| crystal | space group | case | method | remark | result |
|---|---|---|---|---|---|
| Sn2SiGeO8 | C2 | neutral Ge-on-Sn antisite, 24-atom cell | PBEsol | - | calculated max. energy gap near E_F 2.813 eV; calculated gap between the highest occupied and lowest unoccupied levels 2.813 eV |
| orthorhombic rubidium palladium oxide (Rb₂PdO₂) | Cmc2₁, #36 | Cs replacing Rb (CsRb) (4-fold site), 1 of 12 replaced | GW (G0W0 from HSE06) | - | calculated max. energy gap near E_F 3.825 eV; calculated gap between the highest occupied and lowest unoccupied levels 3.825 eV |
| monoclinic ordered AgTe₀.₅S₀.₅ | Pc, #7 | - | r²SCAN | - | calculated max. energy gap near E_F 0.601 eV; calculated gap between the highest occupied and lowest unoccupied levels 0.601 eV |
| KNaWO2F4 | P4/nmm | neutral O vacancy (site 1 of 2), 36-atom cell | r2SCANh | doubtful | calculated max. energy gap near E_F 1.621 eV; total spin moment per cell 0.500 μ_B; maximum local spin moment 0.434 μ_B |